When Sb substituting for Mg in LaMgNO (space group Pca21, No. 29) (1 out of 8) is calculated with DFT-PBEsol (remark: doubtful), the substitutional energy is 4.4 eV.
When Hf4SSe3Te4 (space group Pm) is calculated with HSE06+D3(BJ), the density of states within about 0.4 eV of the Fermi energy is 0.066 states/eV per atom.
We ran DFT (r2SCAN) on a two-dimensional crystal of SbGaTe3 (space group P21/m, No. 11) (2 layers thick) and found that its EA is 4.5 eV.
We ran SevenNet-l3i5 (machine-learned potential) on In3Se (space group C2/m, No. 12) (remark: doubtful: it relaxed to a cell whose proportions differ from the given one's by over 8%) and found that its mean atomic volume is 28 Å³ per atom.
When a neutral vacancy on the Ge sublattice (site 1 of 3) in Sn7Ge3Si4 (space group P1, No. 1) (pure-element reservoirs, 42-atom supercell) is calculated with DFT (r2SCAN) (remark: doubtful: a label or description may not fit the structure that was computed), the formation energy is 2.3 eV.
When In substituting for Zn in a sheet of ZnSnS2 (1 out of 8) is calculated with hybrid DFT (HSE06), the substitutional energy is 1.2 eV.
We ran DFT-PBEsol on neutral antisite Cu on the Ag sublattice in Cu4AgTi3 (space group Pmm2, No. 25) (32 atoms per supercell) and found that its density of states within about 0.4 eV of the Fermi energy is 0.810 states/eV per atom.
When Ag2SnS2Se (space group Cmc21) is calculated with DFT (r2SCAN), the hole conductivity effective mass (directional harmonic mean) is 0.242 mₑ.
We ran DFT (r2SCAN) on a (010) slab of ordered PbS0.6Te0.4 (space group R-3m, No. 166) (film 8.7 angstroms in thickness) and found that its surface energy per unit area is 0.3 J/m2.
When a (11-20) slab of ordered In0.5Ga1.5NAs (space group R3m, No. 160) (film 7.2 angstroms in thickness) is calculated with DFT (LDA), the ionisation energy is 5.1 eV.
When the (11-20) surface of Ti4SiC2S (space group P-6m2) (4.6 Å film) is calculated with hybrid DFT (HSE06), the density of states within about 0.2 eV of the Fermi energy is 0.234 states/eV per atom.
We ran DFT (r2SCAN) on a (100) slab of NiPdPtFe (space group I-4m2, No. 119) (film 7.6 angstroms in thickness) and found that its magnetization M is 1.2 μB per atom.
We ran DFT-PBEsol on PdNF (space group P-1, No. 2) and found that its a is 2.973 Å, its b lattice parameter is 5.232 Å and its c is 5.564 Å.
We ran r2SCAN+rVV10 on the (001) surface of Y5GeTe4 (space group I4/m) (9.0 Å film) and found that its surface energy per unit area is 0.6 J/m2.
When Ni substituting for Fe in FePt2Cu (space group Pmmm) (1 in 8) is calculated with DFT-PBEsol, the density of states within about 0.4 eV of the Fermi energy is 0.807 states/eV per atom, the spin polarisation in the vicinity of the Fermi level is -3.88 %, the total magnetic moment per cell is 3.923 Bohr magnetons and the highest spin magnetic moment among all atomic sites is 3.175 Bohr magnetons.
We ran MEAM (force field) on a (11-20) slab of CuCo5 (space group P-6m2, No. 187) (film 3.7 angstroms in thickness) and found that its surface energy per unit area is 2.0 J/m2.
When neutral antisite P on the vanadium sublattice (14-fold site) in V5B2P (space group I4/mcm, No. 140) (pure-element reservoirs, 32-atom supercell) is calculated with DFT-PBEsol, the formation energy is 2.4 eV.
When a (010) slab of NiCoW2 (space group C2/m, No. 12) (film 8.3 angstroms in thickness) is calculated with DFT (LDA) (remark: doubtful: it includes the strain energy of another functional's geometry), the surface energy per unit area is 3.2 J/m2.
We ran rev-vdW-DF2 on VSnS2Se2 (space group Pm) and found that its enthalpy of formation is -0.6 eV/atom.
We ran HSE12 on a (110) slab of In2Cs2As2O (space group C2/m, No. 12) (film 12.1 angstroms in thickness) and found that its ionisation energy is 3.8 eV.
When N substituting for S (site 2 of 3) in TiZr2S6 (space group P-3m1, No. 164) (1 out of 24) is calculated with rVV10, the calculated largest eigenvalue gap in the neighborhood of the Fermi level is 0.268 eV and the calculated energy gap between occupied and unoccupied states is 0.000 eV.
When Hg substituting for Ag (site 1 of 3) in Ag3CsF6 (space group P1, No. 1) (1 out of 9) is calculated with hybrid DFT (HSE06) (remark: doubtful), the calculated largest eigenvalue gap in the neighborhood of the Fermi level is 2.075 eV.
We ran DFT-PBEsol on Cu substituting for Ag in Cs4Au3Ag (space group Pmm2) (1 in 4) and found that its calculated energy gap between occupied and unoccupied states is 0.000 eV.
When a two-dimensional crystal of SnGaBiTe (space group R3m, No. 160) (1L) is calculated with DFT (r2SCAN), the calculated smallest direct gap is 0.446 eV.